Computed values

amorphous GeSe, reaction Ge-Ge + H2S → Ge-SH + H-Ge of one molecule with one Ge-Ge bond, at one 2.72 Å bond picked as typical, with the attacked Ge bonded to 2 Se and 1 Ge, and the leaving Ge to 2 Se and 2 Ge at angles of 114°, 115° and 127° to the bond by rev-vdW-DF2 on r²SCAN+rVV10 geometries (remark: the same calculation in r2SCAN+rVV10 missed its lab check on reaction energies; a learned potential made the glass; other bonds change too; includes a lasting rearrangement of the glass) → reaction energy ΔE referenced to the isolated molecule and the bare glass, negative if favorable 0.51 eV
reaction of In(OH)2(H2O)-OGa(OH)2(H2O) with H3PO4 in water breaking the In-O bond (cluster model of an In, Ga, Zn or Sn oxide such as IGZO or ITO), 3 extra explicit H2O, [etchant] = 1 M, incoming ligand coordinates to the metal first by r²SCAN-D4/SMD//B3LYP-D4 (remark: this method missed its lab check; the metal has fewer neighbors than in many solids, so may react far more easily than its film; the metal may hold too few waters; ωB97M-V's barriers on metals are below measured ones; forms with a further bridge, which can be much lower, were left out) → activation free energy at 25 °C (largest rise from the reactants or any earlier minimum) 38.4 kJ mol⁻¹, base-10 logarithm of the per-bond Eyring rate in s⁻¹ at 25 °C and an etchant concentration of 1 mol L⁻¹ 6.1
amorphous In-Ga-Zn oxide (In:Ga:Zn = 1:4:1), Ga atom (bonded to 5 O; 2.57 Å from the defect) at an O vacancy (charge 0; the missing O was bonded to 1 In, 1 Ga and 1 Zn; nearest metals In at 2.3 Å, Zn at 2.3 Å, Ga at 2.6 Å, Ga at 2.6 Å and Zn at 3.2 Å) by DFT-r2SCAN (remark: not checked against measurements; a learned potential made the glass; it may ionize in a larger cell; includes a lasting rearrangement of the glass; with the core hole its sign may differ) → initial-state gallium 1s core-electron binding energy minus its mean value in the film without defects -0.23 eV, initial-state Ga 1s core-level binding energy shift relative to the same atom in the defect-free structure -0.16 eV
otherwise unpassivated AlN(10-10) surface, reaction Ga(CH3)3(g) + NH2* → NH(Ga(CH3)2)* + CH4(g) (exchange with a surface group; the two bonds swap partners) at a surface Al atom, H adsorbed on a neighbouring N atom, 1.23 nm² slab cell by r²SCAN+rVV10 (remark: not checked against measurements; other bonds change too; the reference surface relaxed to a lower form; the surface rearranged as it relaxed) → activation energy from an intermediate 1.77 eV, ΔE‡ measured from the infinitely separated reactants -1.27 eV, E_a,rev (from an intermediate) 1.70 eV
boron nitride (BN) in F-43m, No. 216, carbon–silicon complex (CB–SiB), charge +1, spin 1/2, about Cs symmetry, nucleus: C with 3 N at 1.45 Å, part of the defect and with the most spin by DFT-HSE06 (remark: this charge is never the stable one) → ¹³C Fermi contact term a 187 MHz, dipolar ¹³C hyperfine coupling constant T (A∥ = a_iso + 2T) 79.8 MHz, ∫(ρ↑ − ρ↓) dV over the atom's Voronoi cell 0.614 electrons, s-orbital spin population in the atom's PAW sphere 0.039 electrons, spin-up minus spin-down p occupation in the atom's PAW sphere 0.416 electrons
ceria (CeO2) in Fm-3m, interstitial Pd, in the growth that favours it most, with chemical potentials relative to the elements of 0 eV for Pd by r²SCAN with HSE06 band edges (remark: a lower state may be missing; an unsure finite-size correction; not checked against measurements) → defect formation energy of the +4 charge state for E_F at the valence band edge -3.26 eV
bare GaN(10-10), surface Ga atom (bonded to 3 N, and to Cl of the adsorbate; 0.1 Å below the adsorbate-free surface's top heavy atom; one of 2 alike) beside intact adsorbed HfCl4, coverage 1.01 per nm² by PBEsol ΔSCF on r²SCAN+rVV10 geometries (remark: its lab check passed, but had no case like this) → Ga 2p3/2 binding energy shift relative to the substrate peak 0.93 eV
rutile SnO2 in P42/mnm, Os on Sn's site, charge +1, spin 3/2, about D2h symmetry, nucleus: Sn with 6 O at 2.05 to 2.12 Å, 3.72 Å from the atom with the most spin, mean of 4 alike by DFT-HSE06 (remark: the isotropic part lacks core polarization) → isotropic component of the tin-119 hyperfine tensor -14.8 MHz, anisotropic ¹¹⁹Sn hyperfine coupling constant b (A∥ = a + 2b) -1.68 MHz
amorphous multicomponent oxide with In, Ga and Zn cations in a mole ratio of 3:1:1, O atom (neighbours In at 2.08 Å (which has 4 O), In at 2.21 Å (5 O), In at 2.32 Å (6 O), In at 2.34 Å (4 O); 3.19 Å from the defect) at an O vacancy holding one H (charge 0; as H on metal; the missing O was bonded to 1 In and 3 Zn; nearest metals Zn at 2.0 Å, Zn at 2.0 Å, In at 2.2 Å, Zn at 2.8 Å and In at 3.0 Å) by LAK on r²SCAN geometries (remark: a learned potential made the glass; it may ionize in a larger cell; this form is never the stable one in HSE06) → s-orbital spin population in the atom's PAW sphere 0.014 electrons, on-site p spin magnetisation within the PAW radius 0.106 electrons
amorphous In-Zn oxide (In:Zn = 1:5), Zn atom (bonded to 4 O; 3.66 Å from the defect) at an O vacancy holding two H (charge 0; as two H on metals; the missing O was bonded to 4 Zn; nearest metals Zn at 1.9 Å, Zn at 1.9 Å, Zn at 2.3 Å, Zn at 2.4 Å and Zn at 3.1 Å) by HSE06 on r²SCAN geometries (remark: such values missed their lab check; a learned potential made the glass) → ⁶⁷Zn quadrupolar coupling constant C_Q 16.1 MHz
amorphous indium gallium oxide with an atomic In:Ga ratio of 2:1, O atom (neighbours Ga at 1.83 Å (which has 4 O), Ga at 1.88 Å (4 O), In at 2.45 Å (7 O), In at 2.62 Å (6 O)), sample 1, generated by quenching, no defect introduced, smeared by 1 eV, energy axis anchored to the peak position measured for ZnO by r²SCAN with a full core hole (remark: such values missed their lab check; a learned potential made the glass) → onset energy of the oxygen K-edge NEXAFS spectrum at the 0.25 Mb level 532.31 eV, centroid energy of the O K-edge absorption spectrum between 528 and 548 eV 538.61 eV, oxygen K-edge absorption peak energy (1st of 3 peaks) 534.1 eV, O K-edge absorption peak energy (2nd of 3 peaks) 537.3 eV, O K-edge XANES peak position (peak 3 of 3) 543.0 eV
bixbyite In2O3 in Ia-3, Na on In's site, C2-symmetric In site, charge -2, no free-carrier scattering, 1e20 defects/cm³ by r²SCAN + T-matrix and Boltzmann transport (remark: this method missed its lab check on dopants that give free carriers; the change in the bonds probably reaches beyond the atoms calculated) → mean phonon-defect scattering rate τ⁻¹ at 0.5 THz from the mass perturbation V_M alone 0.0098 ns⁻¹, mean phonon-defect scattering rate τ⁻¹ at 1 THz from the mass perturbation V_M alone 0.15 ns⁻¹, mean phonon-defect scattering rate τ⁻¹ at 1.5 THz from the mass perturbation V_M alone 0.69 ns⁻¹, mean phonon-defect scattering rate τ⁻¹ at 2 THz from the mass perturbation V_M alone 2.0 ns⁻¹, mean phonon-defect scattering rate τ⁻¹ at 3 THz from the mass perturbation V_M alone 9.5 ns⁻¹, mean phonon-defect scattering rate τ⁻¹ at 4 THz from the mass perturbation V_M alone 33 ns⁻¹
Ta3N5 (amorphous), reaction Ta-N + NH3 → Ta-NH2 + H-N of one molecule with one Ta-N bond, one typical site: 2.06 Å bond, attacked Ta with 5 N neighbors, leaving N with 4 Ta neighbors, angles to the bond 100°, 112° and 134° by PBE0-D3(BJ) on r²SCAN+rVV10 geometries (remark: a learned potential made the glass; the attacked bond doesn't fully break) → theoretical transition-state band gap at Γ 3.04 eV, theoretical supercell band gap at Γ in the product state 2.99 eV
lithium interstitial in amorphous Hf41Si11N48, initially placed in the largest voids and relaxed, averaged over sites by DFT-r2SCAN (remark: this method missed its lab check; a learned potential made the glass; single hops understate the barrier to diffusion) → migration barrier of the lowest-energy single hop, relative to its starting site 1.34 eV, insertion energy at the transition state of the easiest hop, with respect to bulk Li 0.90 eV
α-quartz SiO2(0001) slab with 9.7 F nm⁻² on the surface, etch step (*O)2SiF2 + Cl(g) → (*O)SiClF2 + *O• (Cl• breaking the Si-O back bond, from the Si side), 1.44 nm² slab cell by transition-state theory on HSE06-D3(BJ)//r²SCAN+rVV10 (remark: this method missed its lab check on barriers; semilocal DFT tends to lower or remove radicals' barriers) → log10 k_ads→TS (s⁻¹) at 25 °C, adsorbed state as reactant -14.8, log10 k_ads→TS (s⁻¹) at 250 °C, adsorbed state as reactant -3.2
reaction Cu(hfac)2(g) + 11 H2O2(g) → Cu(s) + 10 CO2(g) + 6 H2O(g) + 12 HF(g), hfac: hexafluoroacetylacetonate by ωB97M-V with measured sublimation enthalpies (remark: this method missed its lab check) → enthalpy change of the reaction at 298 K -40.28 eV